Calculated properties

## CrMoTaW (space group F-43m)
r2SCAN meta-GGA results
interband ε_2 at 0.5 eV: 53
interband ε_2 at 0.75 eV: 38
interband ε_2 at 1 eV: 37
interband ε_2 at 1.25 eV: 40
interband ε_2 at 1.5 eV: 27
interband ε_2 at 2 eV: 24

## Cu4Pd5Ti (space group P4/mmm)
r2SCAN meta-GGA results
interband ε_2 at 0.5 eV: 71
interband ε_2 at 0.75 eV: 54
interband ε_2 at 1 eV: 47
interband ε_2 at 1.25 eV: 40
interband ε_2 at 1.5 eV: 35
interband ε_2 at 2 eV: 23

## Au2In4Yb (space group P21/m)
r2SCAN meta-GGA results
interband ε_2 at 0.5 eV: 94
interband ε_2 at 0.75 eV: 47
interband ε_2 at 1 eV: 37
interband ε_2 at 1.25 eV: 33
interband ε_2 at 1.5 eV: 35
interband ε_2 at 2 eV: 29

## CuMgYZn (space group F-43m)
r2SCAN meta-GGA results
interband ε_2 at 0.5 eV: 52
interband ε_2 at 0.75 eV: 40
interband ε_2 at 1 eV: 28
interband ε_2 at 1.25 eV: 23
interband ε_2 at 1.5 eV: 18
interband ε_2 at 2 eV: 6.1

## BaGe2Ni2 (space group Cmcm)
r2SCAN meta-GGA results
interband ε_2 at 0.5 eV: 21
interband ε_2 at 0.75 eV: 20
interband ε_2 at 1 eV: 20
interband ε_2 at 1.25 eV: 27
interband ε_2 at 1.5 eV: 27
interband ε_2 at 2 eV: 11

## PPt3Y (space group P4mm)
r2SCAN meta-GGA results
interband ε_2 at 0.5 eV: 47
interband ε_2 at 0.75 eV: 47
interband ε_2 at 1 eV: 34
interband ε_2 at 1.25 eV: 35
interband ε_2 at 1.5 eV: 34
interband ε_2 at 2 eV: 19

## MoSiTi (space group Pnma)
r2SCAN meta-GGA results
interband ε_2 at 3 eV: 19
interband ε_2 at 5 eV: 8.5

## Mg2Ni12P7 (space group P-6)
r2SCAN meta-GGA results
interband ε_2 at 3 eV: 10
interband ε_2 at 5 eV: 7.0

## Ni4PtRh4 (space group I4/mmm)
r2SCAN meta-GGA results
interband ε_2 at 3 eV: 14
interband ε_2 at 5 eV: 5.3

## TiTa6Mo2 (space group C2/m)
r2SCAN meta-GGA results
interband ε_2 at 0.5 eV: 108
interband ε_2 at 0.75 eV: 55
interband ε_2 at 1 eV: 36
interband ε_2 at 1.25 eV: 29
interband ε_2 at 1.5 eV: 24
interband ε_2 at 2 eV: 17

## ZrPt2 (space group I4/mmm)
r2SCAN meta-GGA results
interband ε_2 at 0.5 eV: 24
interband ε_2 at 0.75 eV: 20
interband ε_2 at 1 eV: 22
interband ε_2 at 1.25 eV: 26
interband ε_2 at 1.5 eV: 21
interband ε_2 at 2 eV: 12

## Ba2Sn15Sr2 (space group R-3m)
r2SCAN meta-GGA results
interband ε_2 at 0.5 eV: 114
interband ε_2 at 0.75 eV: 71
interband ε_2 at 1 eV: 55
interband ε_2 at 1.25 eV: 39
interband ε_2 at 1.5 eV: 33
interband ε_2 at 2 eV: 29

## IrRu3V2 (space group P2/m)
r2SCAN meta-GGA results
interband ε_2 at 3 eV: 33
interband ε_2 at 5 eV: 9.7

## AuGa12Y3 (space group P4/mmm)
r2SCAN meta-GGA results
interband ε_2 at 3 eV: 15
interband ε_2 at 5 eV: 5.5

## La2Ni3P4Zn (space group P-4m2)
r2SCAN meta-GGA results
interband ε_2 at 0.5 eV: 57
interband ε_2 at 0.75 eV: 38
interband ε_2 at 1 eV: 23
interband ε_2 at 1.25 eV: 16
interband ε_2 at 1.5 eV: 14
interband ε_2 at 2 eV: 17

## CInTi3 (space group Cmcm)
r2SCAN meta-GGA results
interband ε_2 at 3 eV: 13
interband ε_2 at 5 eV: 12

## Al2Au3 (space group Pnma)
r2SCAN meta-GGA results
interband ε_2 at 3 eV: 11
interband ε_2 at 5 eV: 4.7

## Ti2CO (space group I41/amd)
r2SCAN meta-GGA results
interband ε_2 at 3 eV: 4.0
interband ε_2 at 5 eV: 9.7

## Ni2Si2Tb (space group I4/mmm)
r2SCAN meta-GGA results
interband ε_2 at 0.5 eV: 54
interband ε_2 at 0.75 eV: 41
interband ε_2 at 1 eV: 23
interband ε_2 at 1.25 eV: 15
interband ε_2 at 1.5 eV: 13
interband ε_2 at 2 eV: 9.5

## C3RuSc2W (space group Cm)
r2SCAN meta-GGA results
interband ε_2 at 0.5 eV: 41
interband ε_2 at 0.75 eV: 37
interband ε_2 at 1 eV: 33
interband ε_2 at 1.25 eV: 30
interband ε_2 at 1.5 eV: 25
interband ε_2 at 2 eV: 19

## Ga2SnY2 (space group P4/mbm)
r2SCAN meta-GGA results
interband ε_2 at 0.5 eV: 74
interband ε_2 at 0.75 eV: 47
interband ε_2 at 1 eV: 36
interband ε_2 at 1.25 eV: 44
interband ε_2 at 1.5 eV: 27
interband ε_2 at 2 eV: 25

## Ca5Mg2 (space group R-3m)
r2SCAN meta-GGA results
interband ε_2 at 0.5 eV: 83
interband ε_2 at 0.75 eV: 40
interband ε_2 at 1 eV: 18
interband ε_2 at 1.25 eV: 9.4
interband ε_2 at 1.5 eV: 7.7
interband ε_2 at 2 eV: 4.6

## FeRu3Sc2 (space group R-3m)
r2SCAN meta-GGA results
interband ε_2 at 3 eV: 16
interband ε_2 at 5 eV: 9.1

## Y4ScSe5 (space group I4/mmm)
r2SCAN meta-GGA results
interband ε_2 at 0.5 eV: 34
interband ε_2 at 0.75 eV: 8.6
interband ε_2 at 1 eV: 4.3
interband ε_2 at 1.25 eV: 3.1
interband ε_2 at 1.5 eV: 2.4
interband ε_2 at 2 eV: 1.9